Q: What does PBEsol give for BaSrMg<sub>2</sub>Zn<sub>2</sub>N<sub>4</sub> in #38 (remark: without LO-TO splitting)?
A: The highest zone-center phonon is 727 cm⁻¹.

Task: estimate the r²SCAN result for ScPt<sub>2</sub>Cd in #123 (remark: without LO-TO splitting).
Answer: highest zone-center phonon 282 cm⁻¹